DFT results

SiC (carborundum) (R-3m, no. 166) (+0.8% uniaxial strain along [11-20]) was studied in MEAM (force field), where its energy relative to the unstrained cell equals 0.740 meV/atom and its uniaxial stress, positive in tension equals 3.011 GPa. Mo2SeTe3 (P3m1, no. 156) (-3% uniaxial strain along [0001]) was studied in rev-vdW-DF2, where its energy relative to the unstrained cell equals 4.041 meV/atom and its uniaxial stress, positive in tension equals -1.820 GPa. MgCuSe2 (P3m1) (+3% shear strain between [11-20] and [0001]) was studied in PET-MAD-S 1.6 (machine-learned potential), where its energy relative to the unstrained cell equals 0.933 meV/atom and its shear stress equals 0.399 GPa. Within SevenNet-l3i5 (machine-learned potential), Sr2TiRuO6 (P4/mmm, no. 123) (-1.5% uniaxial strain along [100]) is found to have an energy relative to the unstrained cell of 1.760 meV/atom and a uniaxial stress, positive in tension of -3.053 GPa. Within CHGNet 0.3.0 (machine-learned potential), HfZrTiSiO8 (I-4m2, no. 119) (+0.8% biaxial strain in the (001) plane) is found to have an energy relative to the unstrained cell of 1.397 meV/atom and a mean in-plane stress, positive in tension of 2.312 GPa. Mn2Co2N (P4/mmm) (-1% biaxial strain in the (110) plane) was studied in PET-OMat-S (machine-learned potential), where its energy relative to the unstrained cell equals 2.119 meV/atom and its mean in-plane stress, positive in tension equals -3.287 GPa. Within PET-OMAD-S (machine-learned potential), Ge2SnSe2Te (Imm2, no. 44) (+4.5% shear strain between [001] and [100]) is found to have an energy relative to the unstrained cell of 7.716 meV/atom and a shear stress of 2.198 GPa. Ga2AlBP4 (Pm) (-4.5% biaxial strain in the (001) plane, other dimensions held) was studied in RPBE+D3, where its energy relative to the unstrained cell equals 60.14 meV/atom and its mean in-plane stress, positive in tension equals -12.76 GPa. Ni4SiGe3 (Pm, no. 6) (+2.4% biaxial strain in the (010) plane, other dimensions held) was studied in PBE (remark: doubtful), where its energy relative to the unstrained cell equals 13.60 meV/atom. BaReO3 (P63mc) (+1% biaxial strain in the (0001) plane) was studied in PET-OMAD-S (machine-learned potential), where its energy relative to the unstrained cell equals 1.165 meV/atom and its mean in-plane stress, positive in tension equals 1.210 GPa. Cu2ZnSnSe4 (copper zinc tin selenide) (I-42m, no. 121) (+1.5% biaxial strain in the (100) plane, other dimensions held) was studied in PBEsol, where its energy relative to the unstrained cell equals 4.191 meV/atom and its mean in-plane stress, positive in tension equals 1.984 GPa. NbW6 (Fmmm, no. 69) (-3% uniaxial strain along [100]) was studied in GFN1-xTB (tight binding), where its energy relative to the unstrained cell equals 12.14 meV/atom and its uniaxial stress, positive in tension equals -7.989 GPa. PdPt3SiGe3 (Pm, no. 6) (-1.5% biaxial strain in the (001) plane, other dimensions held) was studied in PET-OMAD-S (machine-learned potential), where its energy relative to the unstrained cell equals 8.215 meV/atom and its mean in-plane stress, positive in tension equals -5.756 GPa. Within MACE-MPA-0 (machine-learned potential), YSc2In2N5 (Cm, no. 8) (-3% biaxial strain in the (001) plane) is found to have an energy relative to the unstrained cell of 25.35 meV/atom and a mean in-plane stress, positive in tension of -10.88 GPa. Ag2PbSnSe4 (I-4, no. 82) (+3.38% shear strain between [110] and [001]) was studied in PBE, where its energy relative to the unstrained cell equals 0.049 meV/atom and its shear stress equals 0.021 GPa. Within PET-MAD-S 1.6 (machine-learned potential), Ni2GeSi (Pmc21, no. 26) (-1.5% biaxial strain in the (001) plane) is found to have an energy relative to the unstrained cell of 2.013 meV/atom and a mean in-plane stress, positive in tension of -2.576 GPa. Ge3Si (P-6m2, no. 187) (-2% uniaxial strain along [0001]) was studied in LDA, where its energy relative to the unstrained cell equals 4.735 meV/atom and its uniaxial stress, positive in tension equals -3.457 GPa. Within Stillinger-Weber (force field), Cd3Hg2Zn2Te7 (R3m, no. 160) (+1.5% biaxial strain in the (0001) plane) is found to have an energy relative to the unstrained cell of 3.790 meV/atom and a mean in-plane stress, positive in tension of 1.238 GPa. Mg2SnSiO6 (R3, no. 146) (-3% uniaxial strain along [0001]) was studied in rigid-ion Morse (force field), where its energy relative to the unstrained cell equals 6.744 meV/atom and its uniaxial stress, positive in tension equals -7.009 GPa. Within Tersoff (force field), GeSi5 (C2/m, no. 12) (-4.5% uniaxial strain along [010]) is found to have an energy relative to the unstrained cell of 18.07 meV/atom and a uniaxial stress, positive in tension of -6.015 GPa. SnSi2 (Cm) (+1.2% uniaxial strain along [100]) was studied in PBEsol, where its energy relative to the unstrained cell equals 1.144 meV/atom and its uniaxial stress, positive in tension equals 1.250 GPa. Within CHGNet 0.3.0 (machine-learned potential), RbTl2Bi (Fm-3m) (+1.6% biaxial strain in the (001) plane, other dimensions held) is found to have an energy relative to the unstrained cell of 2.477 meV/atom and a mean in-plane stress, positive in tension of 0.709 GPa. Li2NbBiO6 (R3) (+1.2% biaxial strain in the (0001) plane) was studied in PBE, where its energy relative to the unstrained cell equals 2.098 meV/atom and its mean in-plane stress, positive in tension equals 2.626 GPa. In2Ga3As5 (Imm2, no. 44) (-0.8% biaxial strain in the (001) plane) was studied in PBE, where its energy relative to the unstrained cell equals 1.010 meV/atom and its mean in-plane stress, positive in tension equals -0.725 GPa. CoZnSiO4 (Imma, no. 74) (+2% biaxial strain in the (100) plane) was studied in rigid-ion Morse (force field), where its energy relative to the unstrained cell equals 8.376 meV/atom and its mean in-plane stress, positive in tension equals 6.562 GPa. Within PET-OMAD-S (machine-learned potential), Fe3NiP4 (Pm, no. 6) (+1.5% uniaxial strain along [100]) is found to have an energy relative to the unstrained cell of 2.386 meV/atom and a uniaxial stress, positive in tension of 4.486 GPa. Within PBEsol, HfZrO4 (P-4m2) (-3% uniaxial strain along [001]) is found to have an energy relative to the unstrained cell of 11.05 meV/atom and a uniaxial stress, positive in tension of -10.84 GPa. Hf3Ni2Si3 (Cmcm) (-2% biaxial strain in the (001) plane) was studied in PET-OMat-S (machine-learned potential), where its energy relative to the unstrained cell equals 12.46 meV/atom and its mean in-plane stress, positive in tension equals -6.701 GPa. beta-Ge3N4 (P63/m) (+0.5% uniaxial strain along [1-100]) was studied in PBEsol, where its energy relative to the unstrained cell equals 0.179 meV/atom and its uniaxial stress, positive in tension equals 1.054 GPa. CoCuAl2 (Cmme, no. 67) (+1.5% biaxial strain in the (001) plane) was studied in EAM (force field) (remark: doubtful: it relaxed to a cell whose proportions differ from the given one's by over 8%), where its energy relative to the unstrained cell equals 3.156 meV/atom and its mean in-plane stress, positive in tension equals 2.421 GPa. Within SevenNet-0 (machine-learned potential), Hf2ZrCN2 (C2) (-2.4% biaxial strain in the (001) plane) is found to have an energy relative to the unstrained cell of 17.30 meV/atom and a mean in-plane stress, positive in tension of -9.759 GPa. A sheet of Hf4ZrSe10 (+1.2% biaxial strain in its plane) was studied in PET-OMAD-S (machine-learned potential), where its energy relative to the unstrained cell equals 2.470 meV/atom and its mean in-plane stress, positive in tension equals 0.813 N/m.